Calculated properties

r²SCAN shifted to the HSE06 gap run on rhombohedral sodium magnesium chloride Na2Mg3Cl8 (R-3m, rhombohedral) finished: long-wavelength index of refraction = 1.64, ε∞ = 2.68, index of refraction at 589 nm = 1.66, double refraction at long wavelengths = 0.006, optical anisotropy Δn (589 nm) = 0.006, νd = 51
r²SCAN+rVV10 shifted to the HSE06 gap run on ZnInGaTe4 (I-4) finished: long-wavelength index of refraction = 2.97, ε∞ = 8.82, index of refraction at 589 nm = 3.56, double refraction at long wavelengths = 0.063, optical anisotropy Δn (589 nm) = 0.133, direct-transition absorption onset at α = 1 × 10⁴ cm⁻¹ = 1.92 eV
r²SCAN+rVV10 shifted to the HSE06 gap run on monoclinic Ga2TeSeS (Cc, monoclinic) finished: long-wavelength index of refraction = 2.78, ε∞ = 7.72, index of refraction at 589 nm = 3.09, double refraction at long wavelengths = 0.174, optical anisotropy Δn (589 nm) = 0.251, direct-transition absorption onset at α = 1 × 10⁴ cm⁻¹ = 1.50 eV
r²SCAN+rVV10 shifted to the HSE06 gap run on monoclinic calcium silver uranium selenide Ca2Ag3USe6 (C2/m, monoclinic) finished: long-wavelength index of refraction = 2.90, ε∞ = 8.43, index of refraction at 589 nm = 3.29, double refraction at long wavelengths = 0.025, optical anisotropy Δn (589 nm) = 0.308, direct-transition absorption onset at α = 1 × 10⁴ cm⁻¹ = 1.62 eV